{"formula": "Au₂CuSn₃ intermetallic", "sg": "C2/m, no. 12", "case": "(100)-oriented surface, 6.5 Å thin film", "xc": "r2SCAN+SOC", "remark": "doubtful", "work function φ [eV]": 4.54}
{"formula": "barium strontium chromium oxide (BaSrCrO₄)", "sg": "P2₁/m, no. 11", "case": "(110)-oriented surface, 8.0 Å thin film", "xc": "HSEsol", "theoretical bandgap energy [eV]": 2.78}
{"formula": "MgZrPdCu intermetallic", "sg": "F4̄3m, no. 216", "case": "(110)-oriented surface, 6.8 Å thin film", "xc": "mBEEF", "remark": "doubtful: it includes the strain energy of another functional's geometry", "surface formation energy [J/m²]": 1.39}
{"formula": "Ru3GeSi2", "sg": "P4/mmm", "xc": "DFT (PBEsol)", "formation energy from the elements [eV per atom]": -0.57}
{"formula": "ordered BaSe₀.₅Te₀.₅(010) surface", "sg": "Pmmn, no. 59", "case": "16.9 Å thin film", "xc": "HSE06 hybrid DFT", "theoretical direct gap Eg,dir [eV]": 2.383}
{"formula": "Ga5N3P2", "sg": "R3m", "case": "neutral Ga vacancy (site 2 of 5), 30-atom cell, from the pure elements", "xc": "DFT (PBEsol)", "E_f [eV]": 4.70}
{"formula": "copper silver molybdenum telluride (Cu₃AgMo₂Te₈)", "sg": "F222, no. 22", "xc": "rev-vdW-DF2", "formation energy from the elements [eV per atom]": 0.01}
{"formula": "Ca₂SnBi₄ intermetallic", "sg": "I4/mmm, no. 139", "case": "neutral Vac(Bi), 28-atom simulation cell", "xc": "HSEsol", "DOS near EF (about ±0.4 eV) [states/eV per atom]": 0.410}